Computed values

Q: What does rev-vdW-DF2 give for Rh(acac)(CO)₂ on Rh(211) pre-covered with 11.2 H atoms per nm² (1.78 nm² cell, acac: acetylacetonate)?
A: The longest Rh–C bond in the adsorbed species is 2.03 Å.